Simulation summary

At the r2SCAN+rVV10 level, SrAl2As2 [R-3m] shows a calculated band gap Eg of 0.34 eV.
According to HSE06, As4HfNiPd3Zr2 [Pm, No. 6] has a calculated band gap Eg of 0.00 eV.
At the r2SCAN level, Al5Mn [I4/mcm, No. 140] shows a calculated band gap Eg of 0.00 eV.
At the HSE06 level, Cr4PuS8 [R-3m, No. 166] shows a calculated band gap Eg of 0.25 eV.
According to r2SCAN, CaGe2PtRh [I-4m2, No. 119] has a calculated band gap Eg of 0.00 eV.
According to r2SCAN+rVV10, GaSTe2Y4 [P2/m, No. 10] has a calculated band gap Eg of 0.00 eV.
According to HSE06, Al3Cr [I4/mmm, No. 139] has a calculated band gap Eg of 0.00 eV.
According to HSE06, SrCeAgSe2S [Cmcm] has a calculated band gap Eg of 2.33 eV.